Computed values

r2SCAN meta-GGA run on tetragonal Mg2FePd9 (#123), neutral antisite Mg on the Pd sublattice (Mg_Pd) (site 3 of 4), 48 atoms per supercell, pure elements as reference finished: formation enthalpy = -0.9 eV